DFT (LDA) run on 1T-niobium(IV) selenide (P-3m1), ε_biax = -2% in the (0001) plane finished: DOS within ~0.2 eV of E_F = 0.524 states/eV per atom, mean Fermi velocity ⟨v_F⟩ = 5.475 10⁵ m/s
DFT-HSE06 run on Cu3TaAs2I2 (Cmm2) finished: computed smallest direct gap = 1.526 eV
DFT-PBEsol run on wurtzite zinc monoxide (P63mc), +0.5% uniaxial deformation along [11-20] finished: E(ε) − E(0) = 0.104 meV/atom, stress along the uniaxial loading direction (positive for tension) = 0.585 GPa
DFT-PBEsol run on 4H diamond (carbon) (remark: without LO-TO splitting) finished: highest-frequency Γ mode without LO–TO splitting = 1316 1/cm [lab value: C (diamond, Fd-3m): highest zone-centre phonon 1332 cm⁻¹ (single crystal, Raman)]